formula; space group; case; theory; remark; binding energy (of the most stable configuration found, positive if they attract) [eV]
Cu; Fm-3m, no. 225; pair of substitutional aluminum (replacing copper) and interstitial nitrogen atoms, supercell, N_sites = 108; PBEsol on rescaled r²SCAN geometries; not checked against measurements; 0.346